First-principles data

Task: estimate the HSE06+D3(BJ) result for β-GaS (under uniaxial strain of -2.25% in the [0001] direction, other dimensions fixed).
Answer: calculated bandgap energy 2.24 eV
In the lab, unstrained GaS (P63/mmc) shows a band gap of 2.5 eV.

Task: estimate the QSGW result for Mg<sub>2</sub>TiO<sub>4</sub> (C2/m).
Answer: calculated bandgap energy 6.10 eV